Q: What does r2SCAN meta-GGA give for monoclinic ZrNi4Al2 (P21/m, No. 11)?
A: The electrons per atom (filled shells, Zr 4d) is 3.1, the band centre from the Fermi level (filled shells, Zr 4d) is -2.92 eV, the electrons per atom (filled shells, Ni 3d) is 8.9, the band centre from the Fermi level (filled shells, Ni 3d) is -2.19 eV, the electrons per atom (filled shells, Al 3p) is 2.5 and the band centre from the Fermi level (filled shells, Al 3p) is -3.66 eV.

Q: What does r2SCAN meta-GGA give for tetragonal Fe5Al4Si (P4/mmm, No. 123)?
A: The electrons per atom (filled shells, Fe 3d) is 7.0, the band centre from the Fermi level (filled shells, Fe 3d) is -1.97 eV, the electrons per atom (filled shells, Al 3p) is 2.4, the band centre from the Fermi level (filled shells, Al 3p) is -4.01 eV, the electrons per atom (filled shells, Si 3p) is 2.8 and the band centre from the Fermi level (filled shells, Si 3p) is -5.01 eV.

Q: What does r2SCAN+rVV10 give for rhombohedral GdTlPo2 (R-3m, No. 166)?
A: The field gradient Vzz (Po) is 8.71 ×10²¹ V/m² and the field gradient's asymmetry (Po) is 0.01.

Q: What does r2SCAN meta-GGA give for cubic MgHfFe4 (F-43m, No. 216)?
A: The formation energy is -0.04 eV/atom.

Q: What does r2SCAN meta-GGA give for tetragonal Ba2Au7Bi (P-4m2, No. 115)?
A: The electrons per atom (filled shells, Bi 6p) is 3.7 and the band centre from the Fermi level (filled shells, Bi 6p) is -3.06 eV.

Q: What does r2SCAN meta-GGA give for rhombohedral ScZr3Al8 (R3m, No. 160) (remark: metallic, and in good metals electrons carry most of the heat)?
A: The bulk over shear modulus is 1.17, the longitudinal sound speed is 7.66 km/s, the transverse sound speed is 4.84 km/s, the mean sound speed is 5.32 km/s, the Debye temperature is 609 K and the minimum lattice thermal conductivity is 1.4 W/(m K).

Task: estimate the r2SCAN meta-GGA result for orthorhombic La2Cu3In5 (Ibam, No. 72).
Answer: electrons per atom (filled shells, La 5d) 2.2, band centre from the Fermi level (filled shells, La 5d) -1.90 eV, electrons per atom (filled shells, La 4f) 0.1, band centre from the Fermi level (filled shells, La 4f) -1.41 eV, electrons per atom (filled shells, Cu 3d) 9.7 and band centre from the Fermi level (filled shells, Cu 3d) -3.03 eV

Task: estimate the r2SCAN+rVV10 result for monoclinic BiInS3 (P21/m, No. 11).
Answer: distance to the next valence band 0.08 eV

Q: What does r2SCAN meta-GGA give for monoclinic Na6Cd7S10 (Cm, No. 8)?
A: The volume is 23.7 Å³/atom.

Q: What does r2SCAN meta-GGA give for orthorhombic CaPrO(BO3) (Pnma, No. 62)?
A: The volume is 14.2 Å³/atom.

Task: estimate the r2SCAN+rVV10 result for monoclinic RbTl2SeF (P21/m, No. 11).
Answer: electron mass (along b) 0.31 m_e, electron mass (at 8° from a) 0.47 m_e and electron mass (at 8° from the normal to the ab plane) 0.77 m_e

Task: estimate the r2SCAN+rVV10 result for triclinic C26H32Cl2N4NiO2 (P-1, No. 2).
Answer: energy above hull 122 meV/atom, cohesive energy 4.80 eV/atom and density 1.58 g/cm³

Q: What does r2SCAN+U give for trigonal MnNpTiO6 (P-31c, No. 163)?
A: The magnetisation is 0.63 T.

Q: What does r2SCAN meta-GGA give for Sr2Cu4SnSb3 (P-4m2)?
A: The mean Bader basin volume (Sr) is 19.4 Å³, the mean Bader basin volume (Cu) is 16.9 Å³, the mean Bader basin volume (Sn) is 26.1 Å³ and the mean Bader basin volume (Sb) is 30.0 Å³.

Q: What does r2SCAN+rVV10 give for triclinic HgPuI3 (P-1, No. 2)?
A: The hole mass (along [11−1]) is 1.1 m_e, the hole mass (at 12° from [111]) is 10 m_e and the hole mass (at 4° from [1−10]) is 23 m_e.

Task: estimate the r2SCAN meta-GGA result for triclinic KTlF3 (P-1, No. 2).
Answer: hole mass (at 10° from c) 1.4 m_e, hole mass (at 11° from [1−10]) 1.5 m_e and hole mass (at 8° from [11−1]) 2.9 m_e

Task: estimate the HSE06 hybrid DFT result for trigonal ordered MnTe0.5Se1.5 (P-3m1, No. 164).
Answer: calculated band gap 0.00 eV

Task: estimate the r2SCAN meta-GGA result for rhombohedral Pd3Pt2Cu6 (R-3m, No. 166).
Answer: interband ε2 (3 eV) 9.7 and interband ε2 (5 eV) 5.1

Task: estimate the r2SCAN meta-GGA result for rhombohedral La6CoRh2Pt (R3, No. 146).
Answer: colour CIELAB (L*) 77, colour CIELAB (a*) -1, colour CIELAB (b*) 1 and colour CIELAB (C*) 2

Q: What does r2SCAN meta-GGA give for tetragonal CaNi4Ga2 (P42/mnm, No. 136)?
A: The absorption of a small sphere in water (400 to 700 nm) is 20 μm²/μm³ and the absorption of a small sphere in water (700 to 1350 nm) is 4.6 μm²/μm³.

Q: What does r2SCAN+U give for PuVF6 (C2/m)?
A: The site moments (Pu) is 4.39 μB and the site moments (V) is 1.56 μB.

Task: estimate the r2SCAN meta-GGA result for CrRu6Al5 (Cmmm).
Answer: nearest neighbours (Cr–Ru) 2.54 Å and nearest neighbours (Ru–Al) 2.55 Å

Task: estimate the r2SCAN+U result for SrV(PO4)2 (P-1).
Answer: other spins edge below the valence band top 0.43 eV and other spins edge above the conduction band bottom 0.78 eV

Q: What does r2SCAN+U+rVV10 give for TlCrTiCl6 (C2/c)?
A: The energy above hull is 28 meV/atom, the density is 3.47 g/cm³ and the formation energy with spin-orbit coupling is -1.518 eV/atom.